Simulation summary

Within scalar-relativistic r2SCAN, a neutral O atom interacting with a neutral I atom in vacuum (for the lowest-energy unrestricted determinant found) is found to have a ⟨S²⟩(R = 1.1 Å) of 0.76, a ⟨S²⟩(R = 1.2 Å) of 0.75, a ⟨S²⟩(R = 1.3 Å) of 0.75, a ⟨S²⟩(R = 1.4 Å) of 0.76, a ⟨S²⟩(R = 1.5 Å) of 0.76 and a ⟨S²⟩(R = 1.6 Å) of 0.76. a Si vacancy near the interface of HfO2/SiO2 on Si0.75Ge0.25(001) strained to Si (7.3 Å into the Si0.75Ge0.25 from interface 1, the upper (001) face of Si0.75Ge0.25 against SiO2, at a site bonded to 2 Ge + 2 Si) was studied in HSE06 (remark: one site in one model), where its net magnetic moment (spin only) in charge state -1 equals 1 μB, its shortest distance between neighboring atoms across the vacancy, Si-Ge, charge state -1 equals 2.89 Å and its highest Hirshfeld atomic spin density, on Si, q = -1 equals 0.30 μB. an adlayer of CH2CHCH2 on Ir(111) (1.03 nm² cell) was studied in optB88-vdW//rev-vdW-DF2 (remark: lies above a mixture of thinner and denser layers in rev-vdW-DF2), where its mean energy of formation per adsorbate from CH<sub>4</sub>(g) and H<sub>2</sub>(g) at 5.8 per nm² equals 2.73 eV. Within HSE06 on r2SCAN geometries, a Zn atom (bonded to 4 O at 1.92 to 2.04 Å) in amorphous InGaZnO_x (In/Ga/Zn molar ratio 1/1/2) (non-defective cell, melt-quench realization 1) (remark: such values missed their lab check; a learned potential made the glass) is found to have a ⁶⁷Zn quadrupole coupling constant (C_Q) of -16.0 MHz.